DFT results

rev-vdW-DF2 predicts that H elimination from the cod ligand, Cu(hfac)(cod)* → Cu(cyclo[CH2CH2CHCHCH2CHCHCH])(hfac)* + H*, on Al-terminated θ-CuAl2(001) at a C2H5 precoverage of 3.8 nm⁻² (1.83 nm² cell, cod: 1,5-cyclooctadiene, hfac: hexafluoroacetylacetonate) (remark: this method missed its lab check on clean surfaces' barriers; the surface itself rearranges; the layer rearranges into a higher form than its reference, and a lower one may exist; it binds differently on the clean surface) has an energy of the transition state less that on the clean surface, both relative to the gas of 0.98 eV. optB88-vdW//rev-vdW-DF2 gives the N2O* → NO* + N* step on an Ru(0001) slab with 1.9 chd per nm² already adsorbed (1.59 nm² cell, chd: 1,3-cyclohexadiene) (remark: the same calculation in rev-vdW-DF2 missed its lab check on clean surfaces' barriers; the clean surface's value is doubtful; the clean surface's cell may differ in width) an energy of the transition state less that on the clean surface, both relative to the gas of -0.24 eV. optB88-vdW//rev-vdW-DF2 gives scission of Si3H8* into SiH3SiH2* and SiH3* on Si-terminated TiSi2 (111) in the C54 structure, precovered with 10.3 CH3 per nm² (in-plane cell area 1.36 nm²) (remark: the same calculation in rev-vdW-DF2 missed its lab check on clean surfaces' barriers; the layer has a lower arrangement that the search missed; the surface itself rearranges; may include a further rebuilding of the surface; only an estimate, as no saddle converged; it binds differently on the clean surface) an energy of the transition state less that on the clean surface, both relative to the gas of 2.79 eV. optB88-vdW//rev-vdW-DF2 gives bond scission SiH3N(CH3)2* → N(CH3)2* + SiH3* on Si-terminated MnP-structure RhSi(011) (b < a < c) bearing 12.6 Si per nm² (in-plane cell area 1.58 nm²) (remark: the same calculation in rev-vdW-DF2 missed its lab check on clean surfaces' barriers; the surface itself rearranges; the search may have missed a lower arrangement of the layer; DFT didn't follow the whole path; it binds differently on the clean surface) an energy of the transition state less that on the clean surface, both relative to the gas of 0.58 eV.